Calculated properties

a shorted capacitor of tetragonal (P4mm) PbTiO3 (001) between Ni-ended NiAl(001) electrodes (16 cation planes thick, ending in TiO2 below and PbO above, CsCl-type NiAl strained to fit the film, abrupt single-domain model, polarized toward the top interface, planes counted from the interface that the polarization points away from) was studied in r2SCAN+rVV10 (remark: not checked against measurements), where its average Bader charge of the cations in cation plane 13 equals 2.29 e, its average Bader charge of the cations in cation plane 14 equals 1.43 e, its average Bader charge of the cations in cation plane 15 equals 2.29 e and its average Bader charge of the cations in cation plane 16 equals 1.02 e.